Calculated properties

| formula | symmetry | theory | shortest distance from P to its first shell of neighbours [Å] | longest distance from P to its first shell of neighbours [Å] |
|---|---|---|---|---|
| ScGa<sub>2</sub>PO<sub>7</sub> | No. 8 | LDA | 1.522 | 1.561 |
| KH2PO3S | Cm | PBEsol | 1.556 | 1.582 |